Simulation summary

Al₇P₂As₃Bi₂ (No. 160) / GFN1-xTB (tight binding) / volume: 25.2 Å³/atom